First-principles data

At the HSE level, a (001)-oriented Sc3Ag2Ga4 surface (C2/m) (thickness t = 21.8 Å) shows a density of states within about 0.2 eV of the Fermi level of 0.364 states/eV per atom.
At the r²SCAN level, a (10-10)-oriented Y3RhGa3Si2 surface (P-62m) (thickness t = 5.9 Å) shows a surface energy of 1.29 J/m².
According to r2SCANh, a tellurium atom occupying a sulfur lattice site (site 2 of 2) in Cd2Zn2S3Se (Fmm2) (site fraction 1/12) has a calculated widest gap near the Fermi level of 1.973 eV and a calculated gap between filled and empty levels of 1.973 eV.
According to r²SCAN, a neutral H interstitial in Zr6VSb2 (P31m) (27-atom cell) has a density of states within about 0.4 eV of the Fermi level of 0.794 states/eV per atom.